Relaxed structures from a DFT study of Bi on B's site in BAs (F-43m)

They can include metastable forms and reference structures, such as a clean host or a free molecule. Learned potentials proposed many of the starting structures, and made any amorphous part.

A periodic cell (As108B107Bi, charge +1, net moment 1 μB), relaxed in HSE06:
216
Lattice="0 14.3535 0 -14.3535 0 0 0 0 14.3535" pbc="T T T"
B -2.464 2.464 0.002
B -4.814 4.814 0.001
B -9.534 9.534 0.001
B -11.884 11.884 0.002
As -8.364 1.196 1.196
As -3.601 1.194 1.194
As -10.708 3.64 1.196
As -5.984 3.592 1.195
As -1.194 3.601 1.194
As -13.152 5.984 1.196
As -8.357 5.991 1.195
As -3.592 5.984 1.195
As -10.756 8.364 1.195
As -5.991 8.357 1.195
As -1.196 8.364 1.196
As -13.154 10.747 1.194
As -3.64 10.708 1.196
As -8.364 10.756 1.195
As -10.747 13.154 1.194
As -5.984 13.152 1.196
As -12.877 1.471 1.47
As -1.471 12.877 1.471
B -9.551 2.396 2.396
B -4.788 2.394 2.394
B -11.952 4.797 2.396
B -7.173 4.786 2.393
B -2.394 4.788 2.394
B -14.351 7.174 2.393
B -9.562 7.175 2.393
B -4.786 7.173 2.393
B -11.954 9.56 2.394
B -7.175 9.562 2.393
B -2.396 9.551 2.396
B -9.56 11.954 2.394
B -4.797 11.952 2.396
B -7.174 14.351 2.393
B -2.464 0.003 2.463
B -0.003 2.464 2.463
B -14.345 11.884 2.463
B -11.884 14.345 2.463
As -10.708 1.196 3.64
As -5.984 1.195 3.592
As -1.194 1.194 3.601
As -13.152 3.64 3.64
As -8.363 3.592 3.592
As -3.587 3.587 3.587
As -10.756 5.985 3.592
As -5.978 5.978 3.589
As -1.195 5.984 3.592
As -13.153 8.364 3.592
As -8.37 8.37 3.589
As -3.592 8.363 3.592
As -1.196 10.708 3.64
As -10.761 10.761 3.587
As -5.985 10.756 3.592
As -13.154 13.154 3.601
As -8.364 13.153 3.592
As -3.64 13.152 3.64
B -4.814 0.001 4.814
B -11.952 2.396 4.797
B -7.173 2.394 4.786
B -2.394 2.394 4.788
B -9.564 4.784 4.784
B -4.783 4.783 4.783
B -0.001 4.814 4.814
B -11.955 7.175 4.786
B -7.174 7.174 4.783
B -2.394 7.173 4.786
B -14.347 9.534 4.814
B -9.565 9.565 4.783
B -4.784 9.564 4.784
B -11.954 11.954 4.788
B -7.175 11.955 4.786
B -2.396 11.952 4.797
B -9.534 14.347 4.814
B -14.351 14.351 4.792
As -13.152 1.196 5.983
As -8.357 1.196 5.991
As -3.592 1.195 5.984
As -10.756 3.592 5.985
As -5.978 3.589 5.978
As -1.195 3.592 5.984
As -13.152 5.991 5.991
As -8.369 5.979 5.979
As -3.589 5.978 5.978
As -10.759 8.37 5.978
As -5.979 8.369 5.979
As -1.196 8.357 5.991
As -13.153 10.756 5.984
As -8.37 10.759 5.978
As -3.592 10.756 5.985
As -10.756 13.153 5.984
As -5.991 13.152 5.991
As -1.196 13.152 5.983
B -14.351 2.393 7.174
B -9.562 2.394 7.175
B -4.786 2.394 7.173
B -11.955 4.786 7.175
B -7.174 4.783 7.174
B -2.394 4.786 7.173
B -14.351 7.174 7.174
B -9.565 7.174 7.174
B -4.783 7.174 7.174
B -11.955 9.562 7.173
B -7.174 9.565 7.174
B -2.394 9.562 7.175
B -14.351 11.955 7.174
B -9.562 11.955 7.173
B -4.786 11.955 7.175
B -11.955 14.351 7.174
B -7.174 14.351 7.174
B -2.393 14.351 7.174
As -10.756 1.195 8.364
As -5.991 1.196 8.356
As -1.196 1.196 8.364
As -13.153 3.592 8.364
As -8.37 3.589 8.37
As -3.592 3.592 8.362
As -10.759 5.978 8.37
As -5.979 5.979 8.368
As -1.196 5.991 8.356
As -13.152 8.357 8.356
As -8.369 8.369 8.368
As -3.589 8.37 8.37
As -10.756 10.756 8.362
As -5.978 10.759 8.37
As -1.195 10.756 8.364
As -13.152 13.152 8.364
As -8.357 13.152 8.356
As -3.592 13.153 8.364
B -9.534 0.001 9.534
B -14.347 4.814 9.534
B -0.001 9.534 9.534
B -4.814 14.347 9.534
B -11.954 2.394 9.56
B -7.175 2.394 9.561
B -2.396 2.396 9.551
B -9.565 4.783 9.565
B -4.784 4.784 9.564
B -11.955 7.173 9.561
B -7.174 7.174 9.564
B -2.394 7.175 9.561
B -9.564 9.564 9.564
B -4.783 9.565 9.565
B -11.952 11.952 9.551
B -7.173 11.955 9.561
B -2.394 11.954 9.56
B -14.351 14.351 9.555
As -13.154 1.194 10.747
As -3.64 1.196 10.708
As -1.196 3.64 10.708
As -13.152 10.708 10.708
As -10.708 13.152 10.708
As -1.194 13.154 10.747
As -8.364 1.195 10.756
As -10.761 3.587 10.761
As -5.985 3.592 10.755
As -13.153 5.984 10.756
As -8.37 5.978 10.759
As -3.592 5.985 10.755
As -10.756 8.363 10.755
As -5.978 8.37 10.759
As -1.195 8.364 10.756
As -8.363 10.756 10.755
As -3.587 10.761 10.761
As -5.984 13.153 10.756
B -11.884 0.003 11.884
B -14.345 2.464 11.884
B -0.003 11.884 11.884
B -2.464 14.345 11.884
B -9.56 2.394 11.954
B -4.797 2.396 11.952
B -11.954 4.788 11.954
B -7.175 4.786 11.954
B -2.396 4.797 11.952
B -14.351 7.174 11.955
B -9.562 7.173 11.954
B -4.786 7.175 11.954
B -11.952 9.551 11.952
B -7.173 9.562 11.954
B -2.394 9.56 11.954
B -9.551 11.952 11.952
B -4.788 11.954 11.954
B -7.174 14.351 11.955
As -1.471 1.471 12.877
As -12.877 12.877 12.877
As -10.747 1.194 13.154
As -5.984 1.196 13.152
As -13.154 3.601 13.154
As -8.364 3.592 13.152
As -3.64 3.64 13.151
As -10.756 5.984 13.152
As -5.991 5.991 13.152
As -1.196 5.984 13.152
As -13.152 8.364 13.152
As -8.357 8.357 13.152
As -3.592 8.364 13.152
As -10.708 10.708 13.151
As -1.194 10.747 13.154
As -5.984 10.756 13.152
As -8.364 13.152 13.152
As -3.601 13.154 13.154
B -11.884 2.464 14.345
B -9.534 4.814 14.346
B -4.814 9.534 14.346
B -2.464 11.884 14.345
B -7.174 2.393 14.35
B -14.351 4.793 14.35
B -11.955 7.174 14.35
B -7.174 7.174 14.35
B -2.393 7.174 14.35
B -14.351 9.555 14.35
B -7.174 11.955 14.35
Bi -14.351 14.351 14.35
B -9.555 14.351 14.35
B -4.793 14.351 14.35
